First-principles data

At the PET-OMat-S (machine-learned potential) level, RuCu2Al (space group R-3m, #166) (remark: without LO-TO splitting) shows a top zone-centre optical mode of 335 1/cm. At the PET-OMat-S (machine-learned potential) level, V2NiGaN (space group P4/mmm, #123) shows a G_VRH of 65.99 GPa, a polycrystalline Young's modulus (Hill) of 177.3 GPa, an elastic tensor component C11 of 384.3 GPa, an elastic tensor component C12 of 107.1 GPa, an elastic tensor component C13 of 118.3 GPa and an elastic tensor component C33 of 266.5 GPa. According to SevenNet-l3i5 (machine-learned potential), PbWO5 (space group Pmm2, #25) (under 8 GPa pressure) has a V/N of 14 A^3/atom. According to HSE06@PBE, BaAl2HfO6 (space group P4/mmm) has a calculated bandgap energy of 3.8 eV. According to GW (G₀W₀@PBE), Mg3ZnO4 (space group P4/mmm, #123) (uniaxial [001] strain of -4.5%) has a calculated bandgap energy of 5.4 eV. At the GGA-PBE level, In5NP3As (space group Cc) (Cc order with 42% unlike pairs) shows a formation energy per atom of -0.1 eV per atom. According to DFT-LDA, In3AlO6 (space group R3, #146) (+1.6% (0001) biaxial strain, out-of-plane dimension fixed) has a calculated minimum direct band gap of 1.802 eV. According to PET-MAD-S 1.6 (machine-learned potential), ZrMoN2 (space group P-6m2, #187) has a G_VRH of 145.1 GPa, a polycrystalline Young's modulus (Hill) of 364.1 GPa, an elastic tensor component C11 of 439.3 GPa, an elastic tensor component C12 of 180.4 GPa, an elastic tensor component C13 of 121.0 GPa and an elastic tensor component C33 of 499.8 GPa. At the HSE level, α-GeTe (space group R3m, #160) (biaxial ε_∥ = -0.8%, (0001) plane) shows a calculated minimum direct band gap of 0.720 eV. At the PBE0 level, Al3PAs2 (space group P3m1) shows a calculated minimum direct band gap of 3.472 eV. According to PET-OMat-S (machine-learned potential), Al2GaNAs2 (space group P3m1) has a formation energy per atom of -0.3 eV per atom. According to DFT-LDA, TiV2NbO8 (space group Pmmm) (-1.6% uniaxial strain along [100]) has a magnetic moment of 0.2 μB per atom. At the MACE-MPA-0 (machine-learned potential) level, Bi2FeAlO6 (space group R3, #146) (biaxial ε_∥ = +0.8%, (11-20) plane) shows an E_strain of 0.884 meV per atom and a mean in-plane stress σ_∥ (positive = tensile) of 1.421 GPa. At the r²SCAN level, bixbyite Sc2O3 shows an electron effective mass m* of 1.15 mₑ. At the PET-OMat-S (machine-learned potential) level, FeGa2Se4 (space group P-42m, #111) (remark: not the ground state) shows a formation energy per atom of -0.4 eV per atom. At the r²SCAN level, Sc3NiO6 (space group Cmc21, #36) shows a maximum spin magnetic moment on a single atom of 1.880 μ_B. At the GGA-PBE level, TaNbP2 (space group P1, #1) (ordered, space group Imm2) (remark: doubtful: it includes the strain energy of another functional's geometry) shows a total energy with respect to the Pc-ordered phase of -0.503 meV per atom. At the GLLB-SC level, double perovskite Cs2CuBiCl6 (space group Fm-3m) shows an electron effective mass m* of 0.38 mₑ. According to DFT-LDA, YScSi2O7 (space group C2, #5) (+5.4% [010]/[100] shear strain) has a calculated bandgap energy of 4.8 eV. At the r²SCAN level, AgAuF4 (space group I4/mcm) (-2% biaxial strain in the (001) plane) shows a strain perpendicular to the (001) plane of 2.328 %. At the DFT-LDA level, a sheet of ScSnSbS4 (remark: doubtful) shows an E_vac − E_VBM of 5.2 eV. According to GGA-PBE, SnSi5Ge6 (space group Pm) (remark: doubtful: the gap is so narrow that the bands may be inverted) has an orientationally averaged effective hole mass (harmonic average) of 0.101 mₑ. At the GGA-PBE level, Mn2Fe3 (space group C2/m, #12) shows a Fermi-level density of states of 1.436 states/eV per atom, a spin polarisation near the Fermi level of 62.31 % and a maximum spin magnetic moment on a single atom of 2.097 μ_B. At the SevenNet-l3i5 (machine-learned potential) level, RbLaHfZrO6 (space group Cm, #8) (+1.5% [010]/[001] shear strain) shows an E_strain of 0.483 meV per atom and a shearing stress (τ) of 1.003 GPa.